optB88-vdW//r2SCAN+rVV10 run on amorphous SiO2 with 4.1 OH/nm², reaction [CHO2]* + HfCp(NMe2)3 → NMe2* + [CHO2]Hf(C5H5)(NMe2)2 (HfCp(NMe2)3 = (cyclopentadienyl)tris(dimethylamido)hafnium) at a full inhibitor layer of HCOOH (bound by HCOOH + OH* → CHO2* + H2O; 4.1 per nm²), in-plane cell area 1.45 nm² (remark: not checked against measurements; one patch of a glass that a learned potential made; the slab has a lower form) finished: TS energy relative to separated reactants = 0.60 eV, ETS − EIS, with the adsorbed state as initial state (IS) = 1.49 eV, energy change of reaction from isolated reactants to adsorbed products = -0.45 eV, ΔE, separated reactants → separated products = -0.68 eV
r2SCAN+rVV10 run on a-Si3N4 surface bearing 4.3 NH2 groups and 4.3 NH groups per nm², reaction Mo(CO)6 → Mo(CO)5* + CO at a full inhibitor layer of 1,2,4-triazole (bound by triazole + NH2* → C2H2N3* + NH3; 3.4 per nm²), in-plane cell area 1.16 nm² (remark: not checked against measurements; its edge-sharing tetrahedra may be unusually reactive; one patch of a glass that a learned potential made; the slab has a lower form) finished: TS energy relative to separated reactants = 1.07 eV, ETS − EIS, with the adsorbed state as initial state (IS) = 1.73 eV, shift of the transition-state energy by the inhibitor, inhibited less uninhibited surface, each at its best site = 0.53 eV, energy change of reaction from isolated reactants to adsorbed products = 0.82 eV, ΔE, separated reactants → separated products = 0.96 eV
HSE06-D3(BJ)//r2SCAN+rVV10 run on amorphous Ta2O5 with 4.7 OH/nm², reaction O-H* + HfCl4 → O-HfCl3* + HCl at a full inhibitor layer of trimethoxy(propyl)silane (bound by Si(nPr)(OMe)3 + H* → SiC5H13O2* + CH4O; 1.6 per nm²), less one molecule per cell,, in-plane cell area 1.27 nm² (remark: not checked against measurements; one patch of a glass that a learned potential made; the slab has a lower form) finished: TS energy relative to separated reactants = -1.26 eV, ETS − EIS, with the adsorbed state as initial state (IS) = 0.68 eV, shift of the transition-state energy by the inhibitor, inhibited less uninhibited surface, each at its best site = 0.30 eV, ΔE, separated reactants → separated products = -1.69 eV
r2SCAN+rVV10 run on amorphous Al2O3 with 7.2 OH/nm², reaction MoCl5 → MoCl4* + Cl* at a full inhibitor layer of butanoic acid (bound by nPrCOOH + OH* → C4H7O2* + H2O; 4.5 per nm²), in-plane cell area 1.11 nm² (remark: not checked against measurements; from a constrained structure, not a true saddle; one patch of a glass that a learned potential made; the slab has a lower form) finished: TS energy relative to separated reactants = 2.47 eV, ETS − EIS, with the adsorbed state as initial state (IS) = 3.04 eV, shift of the transition-state energy by the inhibitor, inhibited less uninhibited surface, each at its best site = 4.24 eV
optB88-vdW//r2SCAN+rVV10 run on pristine Mo(110), reaction Mo(NMe2)4 → Mo(NMe2)3* + NMe2* (Mo(NMe2)4 = tetrakis(dimethylamido)molybdenum) at a full inhibitor layer of butanethiol (bound by BuSH → C4H9S* + ½ H2; 5.9 per nm²), less one molecule per cell,, in-plane cell area 1.54 nm² (remark: not checked against measurements; from a constrained structure, not a true saddle) finished: TS energy relative to separated reactants = 5.31 eV, shift of the transition-state energy by the inhibitor, inhibited less uninhibited surface, each at its best site = 9.15 eV
rev-vdW-DF2//r2SCAN+rVV10 run on pristine Cu(111), reaction Ru(EtCp)2 → C14H17Ru* + H* (by C-H scission; Ru(EtCp)2 = bis(ethylcyclopentadienyl)ruthenium) at a full inhibitor layer of diethyl sulfide (bound by Et2S → C4H9S* + ½ H2; 2.7 per nm²), less one molecule per cell,, in-plane cell area 1.48 nm² (remark: not checked against measurements; the inhibitors move aside, over an unknown barrier) finished: TS energy relative to separated reactants = 0.70 eV, ETS − EIS, with the adsorbed state as initial state (IS) = 1.55 eV, shift of the transition-state energy by the inhibitor, inhibited less uninhibited surface, each at its best site = 0.36 eV, energy change of reaction from isolated reactants to adsorbed products = -0.15 eV
r2SCAN+rVV10 run on pristine W(110), reaction WCl5 → WCl4* + Cl* at a full inhibitor layer of aniline (bound by aniline → C6H6N* + ½ H2; 2.0 per nm²), less one molecule per cell,, in-plane cell area 1.48 nm² (remark: not checked against measurements) finished: TS energy relative to separated reactants = -6.32 eV, ETS − EIS, with the adsorbed state as initial state (IS) = 0.25 eV, energy change of reaction from isolated reactants to adsorbed products = -6.71 eV
rev-vdW-DF2 on r2SCAN+rVV10 geometries run on amorphous SiCN:H dielectric whose H atomic fraction is 39% (represented by Si36N22C28H54), reaction Si-CH3 + CH3OH → Si-OCH3 + CH4 of one molecule with one Si-CH3 bond, attack on Si (linked to 1 H, 3 C) with C leaving (linked to 3 H, 1 Si, at 105°/113°/114° to the breaking bond), for one representative linkage of 1.87 Å (remark: barely checked against measurements; the glass is a bond-switching model; probably about 0.2 eV too low, to judge by coupled cluster on molecules) finished: ETS (vs. free gas + empty glass) = 1.79 eV, activation barrier ΔE‡ referenced to the molecule's most stable precursor state at the bond = 2.42 eV
ωB97M-V//r2SCAN+rVV10 with a CCSD(T) cluster correction run on Ge(100)-2×1:H, with a single H on every dimer atom, reaction Ge-H* + BuSH → Ge-SBu* + H2 (BuSH = butanethiol), in-plane cell area 1.28 nm² (remark: r2SCAN+rVV10 missed its lab check on barriers) finished: TS energy relative to separated reactants = 1.71 eV
r2SCAN+rVV10 run on pristine Co(0001), reaction Ru(tmm)(CO)3 → Ru(tmm)(CO)2* + CO* (Ru(tmm)(CO)3 = tricarbonyl(trimethylenemethane)ruthenium) at a full inhibitor layer of acetic acid (bound by AcOH → C2H3O2* + ½ H2; 6.8 per nm²), less one molecule per cell,, in-plane cell area 1.47 nm² (remark: not checked against measurements; from a constrained structure, not a true saddle; the inhibitors move aside, over an unknown barrier; the top may be a constrained point on the way into the layer) finished: TS energy relative to separated reactants = 1.46 eV, shift of the transition-state energy by the inhibitor, inhibited less uninhibited surface, each at its best site = 4.14 eV
optB88-vdW//r2SCAN+rVV10 run on bare Ru(0001), reaction AlMe2(OiPr) → AlMe(OiPr)* + Me* (AlMe2(OiPr) = isopropoxodimethylaluminium) at a full inhibitor layer of bis(dimethylamino)dimethylsilane (bound by SiMe2(NMe2)2 → SiC6H17N2* + ½ H2; 1.9 per nm²), 1.57 nm² cell (remark: not checked against measurements; from a constrained structure, not a true saddle; the inhibitors move aside, over an unknown barrier; the top may be a constrained point on the way into the layer) finished: TS energy relative to separated reactants = -0.48 eV
r2SCAN+rVV10 run on clean TiN(100), reaction [C4H9N]H* + Ru(EtCp)2 → [C4H9N]Ru(EtCp)* + EtCpH (Ru(EtCp)2 = bis(ethylcyclopentadienyl)ruthenium) at a full inhibitor layer of butylamine (bound by BuNH2 → C4H10N* + ½ H2; 5.6 per nm²), less one molecule per cell,, in-plane cell area 1.78 nm² (remark: not checked against measurements; a lower path may exist; from a constrained structure, not a true saddle) finished: TS energy relative to separated reactants = 5.48 eV, ETS − EIS, with the adsorbed state as initial state (IS) = 6.37 eV
ωB97M-V//r2SCAN+rVV10 run on fluorinated bixbyite In2O3(111) with 10.1 F/nm², etch step *InF4 + *O + HF(g) + HF(g) → *InF4-F + *O-H + HF(g) (HF splitting its H-F bond over InF4 and O, with a second HF as the proton's relay), 1.78 nm² slab cell (remark: not checked against measurements; a barrierless path may exist; a higher saddle may lie on the way; the saddle covers only a later part of the step; the saddle may be that of another motion; the surface has many forms, and lower ones may exist) finished: TS energy relative to separated reactants = -1.39 eV
ωB97M-V//r2SCAN+rVV10 run on AlN(0001) with 3/4 ML NH2 and 1/4 ML NH3 on the top-layer Al atoms, reaction N-H* + Ru(PhEt)(Et-chd) → N-Ru(PhEt)(Et-chd·H)* (Ru(PhEt)(Et-chd) = (1-ethyl-1,4-cyclohexadiene)(ethylbenzene)ruthenium), in-plane cell area 1.00 nm² (remark: r2SCAN+rVV10 missed its lab check on barriers; a lower path may exist; the polar slab has an unscreened field) finished: TS energy relative to separated reactants = 2.06 eV
PBE0-D3(BJ) on r2SCAN+rVV10 geometries run on Si40O40N18C10H14 model of amorphous SiOCN with 11 at.% hydrogen, reaction Si-N + H2 → Si-H + H-N of one molecule with one Si-N bond, at a representative 1.77 Å Si–N bond, attacked Si coordinated by 1 O, 2 N and 1 C, leaving N by 3 Si at 107° and 122° to the bond (remark: barely checked against measurements; the glass is a bond-switching model; probably about 0.2 eV too low, to judge by coupled cluster on molecules; the attacked bond doesn't fully break) finished: ETS (vs. free gas + empty glass) = 2.35 eV, activation barrier ΔE‡ referenced to the molecule's most stable precursor state at the bond = 1.13 eV
r2SCAN+rVV10 run on hydrogenated amorphous carbon (a-C:H, 36 at.% H, C96H54 cell), reaction C=C + H2O → C(OH)-CH of one molecule with one C=C bond, at one 1.37 Å bond picked for a low product, with the attacked C bonded to 1 H and 2 C, and the double bond's other C to 3 C at angles of 108° and 127° to the bond (remark: barely checked against measurements; the glass is a bond-switching model; probably about 0.2 eV too low, to judge by coupled cluster on molecules) finished: ETS (vs. free gas + empty glass) = 2.30 eV, activation barrier ΔE‡ referenced to the molecule's most stable precursor state at the bond = 2.70 eV
HSE06-D3(BJ)//r2SCAN+rVV10 run on amorphous HfO2 with 6.7 OH/nm², reaction [C4H9O3P]H* + Hf(NEtMe)4 → [C4H9O3P]Hf(NEtMe)3* + HNEtMe (Hf(NEtMe)4 = tetrakis(ethylmethylamido)hafnium) at a full inhibitor layer of butylphosphonic acid (bound by BuPO3H2 + OH* → PC4H10O3* + H2O; 3.3 per nm²), less one molecule per cell,, in-plane cell area 1.19 nm² (remark: not checked against measurements; an unconfirmed saddle; one patch of a glass that a learned potential made) finished: TS energy relative to separated reactants = -0.73 eV, ETS − EIS, with the adsorbed state as initial state (IS) = 0.69 eV
r2SCAN on r2SCAN+rVV10 geometries run on a-SrTiO3, reaction Ti-O + H2O → Ti-OH + H-O of one molecule with one Ti-O bond, at a single typical bond 1.83 Å long, where the attacked titanium has 5 Ti–O bonds and the leaving oxygen has 2 O–Ti and 2 O–Sr bonds, the reacting one at 90°, 94° and 129° to the others (remark: barely checked against measurements; a learned potential made the glass; other bonds change too; probably about 0.2 eV too low, to judge by coupled cluster on molecules; the search is unsure in glasses with a metal; the attacked bond doesn't fully break) finished: ETS (vs. free gas + empty glass) = 0.99 eV
r2SCAN+rVV10 run on clean (001) surface of C54-type TiSi2, reaction Hf(NMe2)4 → C8H23HfN4* + H* (by C-H scission; Hf(NMe2)4 = tetrakis(dimethylamido)hafnium) at a full inhibitor layer of butylphosphonic acid (bound by BuPO3H2 → PC4H10O3* + H*; 3.8 per nm²), less one molecule per cell,, in-plane cell area 1.57 nm² (remark: not checked against measurements; the slab has a lower form) finished: TS energy relative to separated reactants = 0.15 eV, ETS − EIS, with the adsorbed state as initial state (IS) = 1.06 eV, shift of the transition-state energy by the inhibitor, inhibited less uninhibited surface, each at its best site = 2.61 eV, energy change of reaction from isolated reactants to adsorbed products = -0.32 eV
rev-vdW-DF2//r2SCAN+rVV10 run on Si(100)-(2×1), with one H on each dimer atom, reaction RuO4 → RuO3* + O* (with further changes of bonds, opening one of the surface's Si-Si bonds, with one of its O inserted into a bond of the surface), 1.18 nm² cell (remark: r2SCAN+rVV10 missed its lab check on barriers; a higher saddle may lie on the way; a spin crossing wasn't calculated; a structure isn't fully relaxed; an unconfirmed saddle; other bonds change too; the path was followed in a higher electronic state) finished: TS energy relative to separated reactants = -3.49 eV, maximum barrier from a local minimum on the reaction path = 0.28 eV
HSE06-D3(BJ)//r2SCAN+rVV10 run on wz-CoO(0001) with 5.7 bridging OH nm⁻², as a model of the native oxide on cobalt, reaction [C2H3O2]* + Ru(EtCp)2 → EtCp* + [C2H3O2]Ru(EtCp)* (Ru(EtCp)2 = bis(ethylcyclopentadienyl)ruthenium) at a full inhibitor layer of acetic acid (bound by AcOH + OH* → C2H3O2* + H2O; 5.7 per nm²), in-plane cell area 1.40 nm² (remark: not checked against measurements; from a constrained structure, not a true saddle) finished: TS energy relative to separated reactants = 4.53 eV, ETS − EIS, with the adsorbed state as initial state (IS) = 5.17 eV
rev-vdW-DF2//r2SCAN+rVV10 run on hydroxylated m-ZrO2(-111) slab carrying 4.5 bridging OH per nm², reaction [C5H13O2Si]* + Ru(tmm)(CO)3 → [C5H13O2Si]Ru(tmm)(CO)2* + CO (Ru(tmm)(CO)3 = tricarbonyl(trimethylenemethane)ruthenium) at a full inhibitor layer of trimethoxy(propyl)silane (bound by Si(nPr)(OMe)3 + H* → SiC5H13O2* + CH4O; 2.3 per nm²), in-plane cell area 1.33 nm² (remark: not checked against measurements; from a constrained structure, not a true saddle) finished: TS energy relative to separated reactants = 4.32 eV, ETS − EIS, with the adsorbed state as initial state (IS) = 4.71 eV
PBE0-D3(BJ) on r2SCAN+rVV10 geometries run on organosilica glass (SiCOH) with equimolar CH3 and Si (model composition Si22C22O33H66), reaction Si-O + HCl → Si-Cl + H-O of one molecule with one Si-O bond, one site selected for low final-state energy, d(Si–O) = 1.65 Å, ∠Si–O–Si = 128°, attacked Si with 3 O and 1 C neighbors, leaving O with 2 Si (remark: barely checked against measurements; the glass is a bond-switching model; probably about 0.2 eV too low, to judge by coupled cluster on molecules) finished: ETS (vs. free gas + empty glass) = 1.08 eV, activation barrier ΔE‡ referenced to the molecule's most stable precursor state at the bond = 1.27 eV
rev-vdW-DF2 on r2SCAN+rVV10 geometries run on borosilicate glass with four B to 15 Si (modelled as Si30B8O72), reaction B-O + NH3 → B-NH2 + H-O of one molecule with one B-O bond, at one 1.36 Å bond picked as typical, with the attacked B bonded to 3 O, and the leaving O to 1 B and 1 Si at an angle of 143° to the bond (remark: barely checked against measurements; the glass is a bond-switching model; probably about 0.2 eV too low, to judge by coupled cluster on molecules) finished: ETS (vs. free gas + empty glass) = 0.69 eV, activation barrier ΔE‡ referenced to the molecule's most stable precursor state at the bond = 1.55 eV